Crystal & Space group & lab value & Functional & Remark & Result \\
\hline
Sc3FeAl3Sn2 & P-62m & - & r²SCAN & - & Fe–Al nearest-neighbor distance 2.56 Å; Sc–Fe nearest-neighbor distance 2.67 Å; Al–Sn nearest-neighbor distance 2.81 Å \\
Pd2AuTe4 & C2/m & - & r2SCAN+rVV10 & - & enthalpy of formation -0.20 eV per atom \\
Ag$_{10}$Si$_{4}$O$_{13}$ & P$\bar{1}$ & - & r²SCAN & - & electron DOS mass m$_{de}$ 0.52 m0; effective density of states in the conduction band at 300 K 9.4e+18 per cm³; energy separation between the two lowest conduction bands 1.32 eV; hole eff. mass 7.1 m0; valence-band density-of-states effective mass 8.3 m0; hole effective density of states (Nv) at 300 K 6e+20 per cm³ \\
K2Sc2TiS6 & C2/m & - & r²SCAN & - & splitting of the top two valence bands 0.00 eV \\
YRhIrSi2 & I-4m2 & - & r²SCAN & - & number of 3p electrons per silicon atom in filled states 2.8; centre of gravity of the occupied Si 3p states with respect to the Fermi energy -4.37 eV \\
Pr$_{4}$Mg$_{7}$Ge$_{6}$ & C2/m & - & r²SCAN & - & bulk modulus B 63 GPa \\
Pd$_{13}$Te$_{2}$ & P$\bar{1}$ & - & r²SCAN & metallic, and in good metals electrons carry most of the heat & K/G 5.29; speed of longitudinal sound waves 4.17 km/s; transverse wave speed c$_{T}$ 1.62 km/s; average sound velocity 1.84 km/s; T$_{D}$ 218 K; lower limit of lattice thermal conductivity 0.65 W/m-K \\
Cs$_{2}$RhVS$_{4}$ & Fddd & - & r2SCAN+rVV10 shifted to the HSE06 gap & - & refractive index at 589 nm for light polarized along a 3.24; n (E ∥ b, λ = 589 nm) 1.91; index of refraction along c at a wavelength of 589 nm 2.18 \\
Co6O5F7 & P1 & - & r2SCAN+U & - & opposite-spin valence band edge below the VBM 0.02 eV; energy of the other spin channel's band edge above the conduction band minimum 0.04 eV \\
YMgNi2Ge2 & P-3m1 & - & r²SCAN & - & hyperbolic bandwidth 0.00 eV; interband ε$_{2}$ averaged over 800–2500 nm 21 \\
BaBi$_{3}$Sb & P$\bar{1}$ & - & r2SCAN+rVV10 & - & magnitude of the Sb quadrupole coupling constant 507 MHz; highest ν$_{NQR}$(Sb) 149 MHz \\
NiRhF6 & R-3 & - & r2SCAN+U & - & hole effective density of states (Nv) at 300 K 1.9e+21 per cm³; energy separation to the next valence band of the same spin 0.00 eV; absolute energy difference between the majority- and minority-spin VBMs 0.16 eV \\
Na$_{2}$MgZrTe$_{4}$ & P2/m & - & r2SCAN+rVV10 & - & enthalpy of formation -1.09 eV per atom \\
MgCoF$_{5}$ & P2$_{1}$/c & - & r2SCAN+U & - & magnetic moment per atom 0.00 μB/atom \\
KY(SO$_{4}$)$_{2}$ (potassium yttrium sulfate) & P$\bar{3}$ & - & HSE06 & - & calculated E$_{gap}$ 7.61 eV \\
RbGaCl4 & Pnma & - & HSE06 & - & calculated E$_{gap}$ 6.06 eV \\
Na9GdSi4S12 & C2 & - & r²SCAN & - & formation energy relative to the convex hull 0.0 meV per atom; cohesion energy 3.95 eV per atom; density ρ 2.56 g/cm^3 \\
Cs2Au2ZrTe4 & C222 & - & r2SCAN+rVV10 & - & C$_{44}$ 16.3 GPa; C$_{55}$ 15.2 GPa; C$_{66}$ 16.4 GPa \\
Ag$_{5}$ZnAl & Cmcm & - & r²SCAN & - & D(E$_{F}$) 0.28 per eV per atom \\
LiNbO$_{3}$ (lithium niobate) & C2/c & LiNbO3 (R3c): refractive index = 2.2 (at 1550 nm), electronic permittivity = 4.5 (single crystal, at 1060 nm, square of refractive index at 1.06 um), size of the birefringence = 0.0919 (single crystal, at 600 nm) & r2SCAN shifted to the HSE06 gap & - & long-wavelength index of refraction 2.01; high-frequency dielectric constant ε$_{∞}$ 4.04; n at 589 nm 2.06; Δn(λ → ∞) 0.154; Δn(589 nm) 0.169; constringence 30 \\
Cs2LaNpSe4 & P-3m1 & - & r2SCAN+rVV10 & - & Np–Se nearest-neighbor distance 2.98 Å; La–Se nearest-neighbor distance 3.02 Å; Cs–Se nearest-neighbor distance 3.60 Å \\
P-gold(I) bromide & - & - & r2SCAN+rVV10 & - & electron DOS mass m$_{de}$ 0.67 m0; effective density of states in the conduction band at 300 K 1.4e+19 per cm³; energy separation between the two lowest conduction bands 0.79 eV; hole eff. mass 0.72 m0; valence-band density-of-states effective mass 2.8 m0; hole effective density of states (Nv) at 300 K 1.2e+20 per cm³ \\
BaAg$_{5}$In$_{2}$ & Immm & - & r²SCAN & - & magnitude of the In quadrupole coupling constant 224 MHz; highest ν$_{NQR}$(In) 36.6 MHz \\
Co$_{2}$NiInN & P4/mmm & - & r²SCAN & - & magnetic moment per atom 0.44 μB/atom \\
HgNiPuO6 & C2/c & - & r2SCAN+U & - & ⟨V$_{Bader}$⟩(Hg) 20.4 Å³; ⟨V$_{Bader}$⟩(Ni) 7.9 Å³; ⟨V$_{Bader}$⟩(Pu) 13.3 Å³; ⟨V$_{Bader}$⟩(O) 13.8 Å³ \\
Tl$_{6}$MoO$_{12}$ & R$\bar{3}$ & - & r²SCAN & - & electron eff. mass (ab plane) 0.20 m0; m$_{e}$*[001] 0.18 m0 \\
Gd$_{3}$CI$_{3}$ & P2$_{1}$/m & - & r2SCAN+rVV10 & - & calculated change in the smallest direct energy gap per unit volumetric strain 0.76 eV; log-log slope of magnetic moment versus volume 0.03; hydrostatic bulk modulus 35.1 GPa \\
Sc$_{3}$Rh$_{4}$As$_{4}$ & Immm & - & r²SCAN & - & imaginary part of the dielectric constant due to interband transitions at 3 eV 15; imaginary part of the dielectric constant due to interband transitions at 5 eV 8.8 \\
Bi14CrO24 & P1 & - & r²SCAN & - & Cr–O nearest-neighbor distance 1.64 Å; Bi–O nearest-neighbor distance 2.08 Å \\
Rb$_{2}$VBr$_{4}$Cl$_{2}$ & I4/mmm & - & r2SCAN+U+rVV10 & - & in-plane (ab) hole effective mass 0.87 m0; c-axis hole effective mass 29 m0 \\
SrRhGe$_{2}$Si & I4mm & - & r²SCAN & - & number of 4d electrons per rhodium atom in filled states 8.5; centre of gravity of the occupied Rh 4d states with respect to the Fermi energy -2.86 eV; number of 4s electrons per germanium atom in filled states 1.5; centre of gravity of the occupied Ge 4s states with respect to the Fermi energy -8.33 eV; number of 4p electrons per germanium atom in filled states 2.8; centre of gravity of the occupied Ge 4p states with respect to the Fermi energy -3.25 eV \\
CaLa2O2 & I4/mmm & - & r2SCAN+rVV10 & - & D(E$_{F}$) 0.51 per eV per atom \\